compound	symmetry	functional	result
intermetallic Pd12Pt3Zn	P4/mmm, #123	r2SCAN	Pd 4d partial density of states at the Fermi level per eV per Pd atom 1.42; Pt 5d partial density of states at the Fermi level per eV per Pt atom 1.70; Zn 3d partial density of states at the Fermi level per eV per Zn atom 0.010
Cr2Al	I4/mmm	r2SCAN	absolute value of eQV_zz/h at the aluminum nucleus 1.54 MHz; highest nuclear quadrupole resonance frequency of aluminum 0.463 MHz